At the PET-MAD-S 1.6 (machine-learned potential) level, TaVNbCN2 (Amm2, No. 38) ((1+1) SL) shows a Hill shear modulus of 148.1 GPa, a Young's modulus (Voigt–Reuss–Hill average) of 373.2 GPa, a ν (Hill average) of 0.260, a speed of sound (longitudinal, polycrystalline) of 7.016 km s⁻¹, an aggregate shear-wave velocity V_S of 3.997 km s⁻¹ and a θ_D from elastic constants of 596.7 K.
At the MACE-MPA-0 (machine-learned potential) level, MgCdGe2As4 (I-4) (1 + 1 superlattice) shows a Hill shear modulus of 19.66 GPa, a Young's modulus (Voigt–Reuss–Hill average) of 52.67 GPa, a Γ-point frequency of the computational cell's topmost phonon branch of 275.4 cm⁻¹, a ν (Hill average) of 0.340, a speed of sound (longitudinal, polycrystalline) of 4.175 km s⁻¹ and an aggregate shear-wave velocity V_S of 2.057 km s⁻¹.
According to MACE-MPA-0 (machine-learned potential), FePtPdNi (Pmmm, No. 47) has a Hill shear modulus of 83.22 GPa and a Young's modulus (Voigt–Reuss–Hill average) of 218.3 GPa.
At the PET-OMAD-S (machine-learned potential) level, Zr2MoWGe4Si4 (Pmc2_1, No. 26) ((2+2) SL) shows a Hill shear modulus of 90.13 GPa, a Young's modulus (Voigt–Reuss–Hill average) of 225.5 GPa, a ν (Hill average) of 0.251, a speed of sound (longitudinal, polycrystalline) of 5.908 km s⁻¹, an aggregate shear-wave velocity V_S of 3.407 km s⁻¹ and a θ_D from elastic constants of 452.5 K.